{"formula": "Mn₂PbKBr₈", "sg": "P3̄", "xc": "r²SCAN+U+rVV10", "magnetic moment per atom [μB per atom]": 0.8}